Computed values

According to r2SCAN+rVV10, monolayer GeSe (SnS type) (initialized with a polar distortion and relaxed) (remark: not checked against measurements) has a valence band maximum relative to the vacuum above (at 0.78 of the way from Γ to X) of -4.960 eV and an E_CBM(0.76 Γ→Y) − E_vac (top side) of -3.383 eV.